Calculated properties

- hafnium silicate (HfSiO4) (I4_1/amd), B–F defect pair (B_Si–F_O), charge +1, spin 1/2, about Cs symmetry, nucleus: O with 1 B at 1.35 Å and 2 Hf at 2.19 to 2.31 Å, 2.41 Å from the atom with the most spin, mean of 2 alike: DD-PBE0 on HSE06 geometries isotropic ¹⁷O hyperfine coupling a -4.65 MHz, axial ¹⁷O hyperfine coupling b (A∥ = a + 2b) -11.8 MHz, quadrupole coupling eQVzz/h of ¹⁷O -3.47 MHz, net spin on the atom (in its Voronoi cell) 0.065 electrons